Simulation summary

crystal	system	method	remark	quadrupole coupling C_Q of ⁷¹Ga [MHz]	field-gradient asymmetry η
amorphous InGaO_x (In/Ga = 1/5)	Ga atom (bonded to 5 O at 1.84 to 2.28 Å), melt-quench model no. 7, without defects	r²SCAN	such values missed their lab check; a learned potential made the glass	-25.5	0.45